Simulation summary

Q: What does r²SCAN give for tetragonal Ta₆MoPt (114) in I4/mmm (Ta₆MoPt termination above Ta₆MoPt)?
A: The work function is 4.67 eV.

Q: What does r²SCAN give for the (110) surface plane of monoclinic SrLaO₂(O₂) in Cm (La termination above O)?
A: The work function is 2.53 eV.